First-principles data

bixbyite indium oxide (space group Ia-3), V_O–Sn_In pair, on the In site with 6 O neighbours at a mean 2.19 Å, net spin 1 μB at charge +2 and 0 μB at charge +1 by DD-r2SCAN (remark: one charge is never the lowest (negative U); the pair isn't bound at some charges; such values missed their lab check) => vertical photoionization energy for electron emission from charge state +1 1.86 eV
anatase (titanium dioxide), V_Ti center, net spin 1 μB at charge -1 and 0 μB at charge -2, in a metastable form at charge -1 by HSE (remark: one charge is never the lowest (negative U); such energies were too low in their lab check) => vertical photoionization energy for electron emission from charge state -2 3.50 eV
HZO (HfZrO4) (space group Pc), H_i–Mg_Hf pair, net spin 1 μB at charge 0 and 0 μB at charge -1, in a metastable form at charge -1 by DD-r2SCAN (remark: one charge is never the lowest (negative U); the host also self-traps holes; such values missed their lab check) => vertical valence-band-to-defect transition energy, initial charge 0 2.91 eV
monoclinic zirconia, Ag_Zr center, net spin 1 μB at charge +2 and 0 μB at charge +1, in a metastable form at charge +1 by r²SCAN (remark: the same atoms are lower as another defect; one charge would lose its carrier to a band; the host also self-traps holes; such energies were too low in their lab check) => vertical valence-band-to-defect transition energy, initial charge +2 0.59 eV
monoclinic hafnium oxide, Ta_Hf–N_O pair, on the O site with 4 Hf neighbours at a mean 2.20 Å, net spin 1 μB at charge -1 and 2 μB at charge -2 by DD-r2SCAN (remark: the pair isn't bound at some charges; such values missed their lab check) => vertical photoionization energy for electron emission from charge state -2 1.45 eV